Computed values

1. LaIn2Ge (space group P4/mmm): r²SCAN field gradient Vzz (La) 6.44 ×10²¹ V/m², field gradient's asymmetry (La) 0.00, quadrupole coupling size (La) 32.1 MHz, highest NQR line (La) 6.87 MHz, field gradient Vzz (In) 7.95 ×10²¹ V/m², field gradient's asymmetry (In) 0.91
2. cubic Rh5PtS8 (space group F-43m): r²SCAN energy of formation -0.53 eV per atom
3. cubic AmCuF6 (space group Fm-3m): r²SCAN mean electron mass 2.30 electron masses
4. hexagonal PuLaH2I4 (space group P-6m2): r2SCAN+rVV10 shifted to the HSE06 gap onset of direct absorption at 1 per μm 2.88 eV, calculated onset above band gap 0.19 eV, onset of direct absorption at 10 per μm 2.88 eV, direct absorption at 589 nm 0.00 per μm, efficiency of an ideal solar cell 0.5 μm thick by direct absorption 4.5 %
5. cubic NbTiBa2O6 (space group Fm-3m): r2SCAN+U plasma frequency 3.32 eV, rms Fermi velocity 4.87 ×10⁵ m/s, resistivity times mean free path 22.1 ×10⁻¹⁶ Ω m², spin polarisation of current 44 %
6. orthorhombic IrY3C4 (space group Immm), 193Ir Mössbauer spectrum: r²SCAN isomer shift against Ir metal (Ir) 0.35 mm/s
7. HgSbP (space group P3m1): r2SCAN+rVV10 field gradient Vzz (Sb) -5.37 ×10²¹ V/m², field gradient's asymmetry (Sb) 0.00, quadrupole coupling size (Sb) 70.5 MHz, highest NQR line (Sb) 21.2 MHz, field gradient Vzz (P) -0.38 ×10²¹ V/m², field gradient's asymmetry (P) 0.00
8. Na4Pt3 (space group P6/mmm): r²SCAN nearest neighbours (Na–Na) 2.45 Å, nearest neighbours (Pt–Pt) 2.71 Å, nearest neighbours (Na–Pt) 2.98 Å